Q: What does transition-state theory on rev-vdW-DF2//r2SCAN+rVV10 give for the reaction O-[C3H9Si]* + HfCl4 → O-HfCl3* + [C3H9Si]Cl at a full inhibitor layer of (dimethylamino)trimethylsilane (bound by SiMe3(NMe2) + H* → SiC3H9* + C2H7N; 3.1 per nm²) on HfO<sub>2</sub>(-111) (monoclinic, hydroxylated, terminal OH 2.3/nm², bridging OH 2.3/nm²) (surface cell area 1.31 nm², p = 10 Pa) (remark: not checked against measurements; a higher saddle may lie on the way; with estimated vibrations)?
A: The activation energy of the reaction from the adsorbed state, from the local Arrhenius slope at 250 °C is 2.62 eV, the log10 of the rate constant from the adsorbed state in s⁻¹ at 250 °C is -14.1 and the log10 of the fraction of impinging molecules that react at 250 °C is -28.9.